{"compound": "amorphous In-Ga-Zn oxide (In:Ga:Zn = 1:1:2)", "system": "Zn atom (neighbours O at 1.90, 1.96, 1.99 and 2.13 Å; nearest metal Ga at 2.72 Å; 2.5 Å from the defect) at interstitial H (charge +1; as a hydroxyl; nearest metals In at 2.5 Å, Zn at 2.5 Å, In at 2.7 Å, In at 2.7 Å and Zn at 2.7 Å)", "method": "r²SCAN", "remark": "such values missed their lab check; a learned potential made the glass", "C_Q(⁶⁷Zn) [MHz]": -20.7, "EFG asymmetry parameter η": 0.31}